First-principles data

interstitial O near the interface of Hf0.5Zr0.5O2/SiO2 on Si(001), 0.7 Å into the amorphous SiO2 from interface 2, the first interface of SiO2 with Hf0.5Zr0.5O2, bonded to 1 Hf + 2 Zr at charge 0, bonded to 1 Hf + 2 Si at charge -2, Fermi level at the VBM of Si, against O2 molecules by DFT-r2SCAN (remark: one site in one model; the defect moves or rebonds away from this site; not checked against measurements) → ΔE_f, charge state 0 1.09 eV
HCO on Rh(111) in the presence of preadsorbed acac (1.9 ligands/nm²), 1.57 nm² cell, acac: acetylacetonate by optB88-vdW//rev-vdW-DF2 (remark: the same calculation in rev-vdW-DF2 missed its lab check on clean surfaces) → ΔE_form with CH4, H2O and H2 gases as the energy reference 1.18 eV
cyclo[CH2CH2CH2CHCHCH](ads) on Si-terminated MoSi2(10-11) (hexagonal phase) by optB88-vdW//rev-vdW-DF2 (remark: the same calculation in rev-vdW-DF2 missed its lab check) → energy of formation from CH4(g) and H2(g) 4.74 eV
CNH adsorbed on the Si/Ti termination of Ti5Si3(0001) by optB88-vdW//rev-vdW-DF2 (remark: the same calculation in rev-vdW-DF2 missed its lab check; the program warned about an electronic state; an adsorbed atom has sunk below the surface) → ΔE_form with CH4, NH3 and H2 gases as the energy reference -0.08 eV
interstitial H near the interface of amorphous Al2O3 on SnO(001), 0.0 Å into the SnO from interface 1, bonded to 1 O at charge +1, bonded to 1 Sn at charge -1, Fermi level at the VBM of SnO, against H2 molecules by HSE06+D3(BJ) (remark: one site in one model; includes a wider rearrangement of the stack; the H stays a proton, with its electrons on the stack's own atoms; not checked against measurements) → ΔE_f, charge state 0 0.94 eV
single oxygen vacancy near the interface between (100)-oriented orthorhombic HfO2 and the amorphous Al2O3 beneath it, 4.2 Å into the amorphous Al2O3 from interface 1, at a site bonded to 3 Al, Fermi level at the VBM of orthorhombic HfO2, against O2 molecules by DFT-r2SCAN (remark: one site in one model; not checked against measurements) → ΔE_f, charge state +1 3.93 eV, ΔE_f, charge state 0 6.84 eV
CH3O adsorbed on Ru(0001) with an Cl precoverage of 5.9 nm⁻², in-plane cell area 1.02 nm² by rev-vdW-DF2 (remark: this method missed its lab check on clean surfaces) → ΔE_form with CH4, H2O and H2 gases as the energy reference 0.76 eV, change in adsorbate binding energy from the clean surface (positive = weakened, negative = strengthened) 0.41 eV
CH2CCHN adsorbed on Al/Cu-terminated θ-CuAl2(101) by optB88-vdW//rev-vdW-DF2 (remark: the same calculation in rev-vdW-DF2 missed its lab check; the surface itself rearranges) → ΔE_form with CH4, NH3 and H2 gases as the energy reference 3.51 eV
CH3-precovered (6.5 nm⁻²), Al-terminated RuAl(100) with adsorbed Al(CH3)2, in-plane cell area 1.07 nm² by rev-vdW-DF2 (remark: this method missed its lab check on clean surfaces; the layer rearranges into a higher form than its reference, and a lower one may exist; an adsorbed state may be short-lived) → energy of formation from Al(s), CH4(g) and H2(g) 1.48 eV, change in adsorbate binding energy from the clean surface (positive = weakened, negative = strengthened) 0.64 eV
SiHI2 on nickel-terminated δ-Ni2Si(100) (axes b < a < c) with a pre-existing PF3 coverage of 2.9 per nm², in-plane cell area 1.05 nm² by r²SCAN+rVV10//rev-vdW-DF2 (remark: the same calculation in rev-vdW-DF2 missed its lab check on clean surfaces; the layer rearranges into a higher form than its reference, and a lower one may exist) → ΔE_form with HI, SiH4 and H2 gases as the energy reference -3.74 eV
SiH3/Si-terminated Mo3Si(110) with an I precoverage of 6.7 nm⁻², in-plane cell area 1.35 nm² by RPBE//rev-vdW-DF2 (remark: the same calculation in rev-vdW-DF2 missed its lab check on clean surfaces) → energy of formation from SiH4(g) and H2(g) 0.99 eV, change in adsorbate binding energy from the clean surface (positive = weakened, negative = strengthened) 1.66 eV
SiBrI2 adsorbate on a Sc/Si-terminated ScSi(010) slab (bulk axes c < a < b) by r²SCAN+rVV10//rev-vdW-DF2 (remark: the same calculation in rev-vdW-DF2 missed its lab check; some starts fell apart, so it may be short-lived) → formation energy with HBr(g), SiH4(g), HI(g) and H2(g) as reference species -5.09 eV
single oxygen vacancy near the interface between (100)-oriented orthorhombic Hf0.5Zr0.5O2 and the amorphous Al2O3 beneath it, 3.9 Å into the amorphous Al2O3 from interface 2, at a site bonded to 3 Al, Fermi level at the VBM of orthorhombic Hf0.5Zr0.5O2, against O2 molecules by HISS (remark: one site in one model; not checked against measurements) → ΔE_f, charge state +1 2.73 eV
Ge vacancy defect near the (001) Ge/GeO2 interface, Ge side of interface 1, depth 7.9 Å, site with 4 Ge neighbors, E_F = E_VBM of Ge, Ge reference by DFT-r2SCAN (remark: one site in one model; not checked against measurements) → ΔE_f, charge state 0 2.87 eV
SiClOCH3 bound to the Si-terminated (210) face of HfSi (unit cell with b < c < a) by optB88-vdW//rev-vdW-DF2 (remark: the same calculation in rev-vdW-DF2 missed its lab check) → E_f vs. CH4(g), H2O(g), SiH4(g), HCl(g) and H2(g) -1.82 eV
an N vacancy near the interface of pseudomorphic Al0.5Ga0.5N on GaN(0001), 4.1 Å into the Al0.5Ga0.5N from interface 2, the N face, (000-1), of GaN against Al0.5Ga0.5N, at a site bonded to 2 Al + 2 Ga, Fermi level at the VBM of GaN, against N2 molecules by DFT-r2SCAN (remark: one site in one model; not checked against measurements) → ΔE_f, charge state +3 3.16 eV, ΔE_f, charge state +2 2.96 eV, ΔE_f, charge state +1 2.76 eV, ΔE_f, charge state 0 5.21 eV, ΔE_f, charge state -1 8.05 eV
ZrC (Fm-3m), neutral Zr vacancy by optB86b-vdW on r²SCAN geometries (remark: not checked against measurements; a lower resting form isn't counted; the vacancy reconstructs) → formation energy referenced to bulk Zr 8.40 eV
interstitial hydrogen near the interface of SiO2 with Si0.75Ge0.25(001) pseudomorphically strained to Si, 0.9 Å into the amorphous SiO2 from interface 2, bonded to 1 O at charge +1, bonded to 1 Si at charge -1, Fermi level at the VBM of Si0.75Ge0.25, against H2 molecules by HISS (remark: one site in one model; a lower state of another sort isn't counted; not checked against measurements) → ΔE_f, charge state -1 2.29 eV
SiH3SiH2 on the Co/Si-terminated CoSi(100) surface at an initial Si adatom coverage of 13.7 nm⁻², in-plane cell area 1.17 nm² by RPBE//rev-vdW-DF2 (remark: the same calculation in rev-vdW-DF2 missed its lab check on clean surfaces) → energy of formation from SiH4(g) and H2(g) -0.46 eV, change in adsorbate binding energy from the clean surface (positive = weakened, negative = strengthened) 1.05 eV
O_i defect in amorphous In-Zn oxide, cation ratio In:Zn = 1:3, site hosting a peroxide (O–O) dimer at q = 0, O neighbours Zn at 1.98, 2.04, 2.42 Å and O neighbours Zn at 1.98, 2.04 Å, n-type limit with E_F at the CBM, O chemical potential from ½O2 by DFT-HSE06 (remark: a learned potential made the glass; not checked against measurements, and a related check on crystals missed; a single hole may be bound too weakly; one site in one model; includes a lasting rearrangement of the glass) → ΔE_f (charge -1) 0.65 eV
cyclo[CCHCHCHCHCHCHCH]/η2-CuAl(001), Al/Cu termination, axes b < c < a by r²SCAN+rVV10//rev-vdW-DF2 (remark: the same calculation in rev-vdW-DF2 missed its lab check) → energy of formation from CH4(g) and H2(g) 10.32 eV
self-trapped holes (a peroxide at charge +2) in amorphous In-Ga-Zn oxide (In:Ga:Zn = 2:3:1), on atoms within a few Å of an O site at the top of the valence band, originally bonded to Ga at 1.86 Å, Zn at 1.88 Å, In at 2.06 Å, Fermi level at the conduction band minimum, against the perfect film by DFT-HSE06 (remark: a learned potential made the glass; not checked against measurements, and a related check on crystals missed; one site in one model) → ΔE_f (charge +2) 3.41 eV
Ir(C2H4)2Cp adsorbed on Ir(100) by optB88-vdW//rev-vdW-DF2 (remark: the same calculation in rev-vdW-DF2 missed its lab check) → formation energy (against Ir(C2H4)2Cp(g)) -1.54 eV, energy of formation from Ir(s), CH4(g) and H2(g) 9.21 eV
Hf on Si's site near the interface of monoclinic HfO2(001) on amorphous SiO2, 1.6 Å into the amorphous SiO2 from interface 2, at a site bonded to 4 O, Fermi level at the VBM of monoclinic HfO2, against hcp Hf and Si by HISS (remark: one site in one model; includes a wider rearrangement of the stack; a hybrid's energy for a metal is a doubtful reference; not checked against measurements) → ΔE_f, charge state -1 6.38 eV
V_O in a-SnO2, site average, E_F at the conduction-band edge, referenced to ½O2 by HISS (remark: a learned potential made the glass; not checked against measurements; some of its traps are shallow in r2SCAN, and may ionise in a larger cell; at some sites another trap is over 1 eV lower) → ΔE_f (charge 0) 3.57 eV
interstitial O near the interface of amorphous HfO2 on amorphous InGaZnO4, 3.2 Å into the amorphous HfO2 from interface 2, bonded to 1 Hf + 1 O at charge +2, bonded to 1 Ga + 2 In + 1 Zn at charge -2, Fermi level at the VBM of amorphous InGaZnO4, against O2 molecules by HISS (remark: one site in one model; the defect moves or rebonds away from this site; not checked against measurements) → ΔE_f, charge state 0 0.71 eV
fluorine substituting for oxygen in amorphous gallium zinc oxide with Ga:Zn = 2:1, O site originally coordinated by two Ga (1.81, 1.88 Å) and one Zn (1.99 Å), Fermi level at the CBM, referenced to ½F2 and ½O2 by DD-PBE0 (remark: a learned potential made the glass; not checked against measurements; one site in one model; includes a lasting rearrangement of the glass) → ΔE_f (charge +1) 0.49 eV
Ni(CH2CHCH2)Cp adsorbed on Al-terminated Ni2Al3(10-11) by r²SCAN+rVV10//rev-vdW-DF2 (remark: the same calculation in rev-vdW-DF2 missed its lab check) → E_f relative to CpNi(allyl)(g) -1.26 eV, energy of formation from Ni(s), CH4(g) and H2(g) 9.64 eV
interstitial O near the interface of amorphous SiO2 on amorphous InGaZnO4, 5.7 Å into the amorphous InGaZnO4 from interface 1, bonded to 1 In + 1 O + 1 Zn at charge +2, bonded to 2 Ga + 1 In + 1 Zn at charge -2, Fermi level at the VBM of amorphous InGaZnO4, against O2 molecules by HISS (remark: one site in one model; its depth differs with its charge; not checked against measurements) → ΔE_f, charge state +1 -0.30 eV
N on O's site near the interface of SiO2 on the polar faces of Al0.25Ga0.75N, 1.2 Å into the amorphous SiO2 from interface 2, the N face, (000-1), of Al0.25Ga0.75N against SiO2, at a site bonded to 2 Si, Fermi level at the VBM of Al0.25Ga0.75N, against N2 molecules and O2 molecules by DFT-HSE06 (remark: one site in one model; includes a wider rearrangement of the stack; not converged with the cell's size; not checked against measurements) → ΔE_f, charge state +3 1.29 eV, ΔE_f, charge state +2 0.72 eV, ΔE_f, charge state +1 1.30 eV
amorphous indium hafnium zinc oxide (In:Hf:Zn = 3:1:2 in atomic ratio) with interstitial hydrogen, site average, E_F at the conduction-band edge, referenced to ½H2 by DFT-r2SCAN (remark: a learned potential made the glass; not checked against measurements) → ΔE_f (charge +1) -0.64 eV, formation energy E_f of the -1 charge state (-1 state restricted to the hydride) 0.84 eV
SiH3SiH2SiH2 on Ni/Si-terminated NiSi(111) with 1.9 dmap nm⁻² preadsorbed, 1.54 nm² cell, dmap: 1-dimethylamino-2-propoxide by r²SCAN+rVV10//rev-vdW-DF2 (remark: the same calculation in rev-vdW-DF2 missed its lab check on clean surfaces; the layer has a lower arrangement that the search missed) → energy of formation from SiH4(g) and H2(g) -0.89 eV